Computed values

Compound	Space group	Case	Functional	Remark	Principal ⁶⁹Ga hyperfine value (smallest in size) [MHz]	Principal ⁶⁹Ga hyperfine value (middle in size) [MHz]	Principal ⁶⁹Ga hyperfine value (largest in size) [MHz]
InGaZnO4	No. 10	P replacing O (P_O), Ga and Zn ordered in rows, charge 0, spin 1/2, on the O site with 2 Ga and 2 Zn at a mean 2.03 Å, about Cs symmetry, nucleus: Ga with 3 O at 1.84 to 1.90 Å and 1 P at 2.21 Å, 2.21 Å from the atom with the most spin, mean of 2 alike	HSE	this charge is never the stable one; the isotropic part lacks core polarization	-66.8	-70.2	-74.1
GaN	-	N self-interstitial (N_i), charge 0, spin 1/2, about Cs symmetry, nucleus: Ga with 4 N at 1.89 to 1.94 Å, 2.63 Å from the atom with the most spin, mean of 2 alike	HSE	the isotropic part lacks core polarization	177	178	243